Simulation summary

r2SCAN run on Ge2Te3 [C2/c, monoclinic] finished: shear modulus = 6 GPa, Young's modulus = 16 GPa
r2SCAN run on BeZr2As [P2_1/m, monoclinic] finished: shear modulus = 95 GPa, Young's modulus = 233 GPa
r2SCAN run on Co7Fe [Im-3m, cubic] finished: shear modulus = 108 GPa, Young's modulus = 275 GPa
r²SCAN+U run on SrCaSi [Pnma] finished: shear modulus = 25 GPa, Young's modulus = 61 GPa